First-principles data

r2SCAN predicts that Ne2LuInF6 (space group Fm-3m) has a formation energy of -2.86 eV/atom.

r2SCAN predicts that half-Heusler ScPtSb (space group F-43m) has a density of 9.38 g/cm³, an energy above competing phases of -265 meV/atom and a cohesive energy of 5.39 eV/atom.

r²SCAN+rVV10 gives K2CrCl4 (space group P4/mmm) a formation energy of -1.93 eV/atom. Experiment gives K2CrCl4 (phase not stated) a formation enthalpy of -303.6 kcal/mol.

r²SCAN0 predicts that LuGaF6 (space group Fm-3m) has a formation energy of -3.75 eV/atom.

r2SCAN gives KRhF7 (space group R3) a magnetic moment of 0.33 μB/atom.

r2SCAN predicts that TaW2B2C (space group Cmmm) has a volume of 10.7 Å³/atom.

r²SCAN+rVV10 predicts that Cs2Se2 (space group Immm) has a volume of 47.0 Å³/atom.

r²SCAN+rVV10 predicts that CsAuClF2 (space group C2/m) has a volume of 25.1 Å³/atom.